formula & symmetry & system & functional & remark & result \\
\hline
Nb$_{4}$TaN$_{5}$ & I4/mmm, no. 139 & - & MACE-MPA-0 (machine-learned potential) & - & lowest zone-center optical phonon frequency (negative if imaginary) 17.11 cm⁻¹ \\
Hf$_{3}$MoC$_{2}$N$_{2}$ & P4mm, no. 99 & - & MACE-MPA-0 (machine-learned potential) & - & lowest zone-center optical phonon frequency (negative if imaginary) 88.89 cm⁻¹ \\
SrNi$_{2}$As$_{2}$ & I4/mmm, no. 139 & +2% (001) biaxial strain & PET-MAD-S 1.6 (machine-learned potential) & - & lowest zone-center optical phonon frequency (negative if imaginary) -62.92 cm⁻¹ \\
IrSi$_{2}$ & Fm$\bar{3}$m, no. 225 & -2.4% uniaxial strain parallel to [001] & DFT (r2SCAN) & - & lowest zone-center optical phonon frequency (negative if imaginary) 271.0 cm⁻¹ \\
SiGe & P6$_{3}$/mmc, no. 194 & - & DFT (PBEsol) & - & lowest zone-center optical phonon frequency (negative if imaginary) 59.14 cm⁻¹ \\
cubic Laves phase LuAl$_{2}$ & Fd$\bar{3}$m, no. 227 & - & DFT (r2SCAN) & - & lowest zone-center optical phonon frequency (negative if imaginary) 126.8 cm⁻¹ \\
AgI-IV & - & - & GFN1-xTB (tight binding) & doubtful: it relaxed to a cell whose proportions differ from the given one's by over 8% & lowest zone-center optical phonon frequency (negative if imaginary) -27.84 cm⁻¹ \\
CoRuGeSi & P21 & - & PET-OMat-S (machine-learned potential) & - & lowest zone-center optical phonon frequency (negative if imaginary) 129.1 cm⁻¹ \\
Nb$_{2}$AsP & Imm2, no. 44 & (001) plane strained biaxially by +2%, remaining dimensions unchanged & PET-OMAD-S (machine-learned potential) & - & lowest zone-center optical phonon frequency (negative if imaginary) 143.6 cm⁻¹ \\
antifluorite Li$_{2}$Te & Fm$\bar{3}$m, no. 225 & at p = 6 GPa & DFT (PBE) & - & lowest zone-center optical phonon frequency (negative if imaginary) 325.7 cm⁻¹; mean high-frequency relative permittivity 5.302; static refractive index n(0) averaged over directions 2.303; birefringence (n$_{e}$ − n$_{o}$) 0.000 \\
NaLiC$_{2}$ & Imm2, no. 44 & - & PW91 & - & lowest zone-center optical phonon frequency (negative if imaginary) 171.1 cm⁻¹ \\
SrHgCl$_{3}$ & R3c, no. 161 & - & vdW-DF-C09 & - & lowest zone-center optical phonon frequency (negative if imaginary) -183.1 cm⁻¹ \\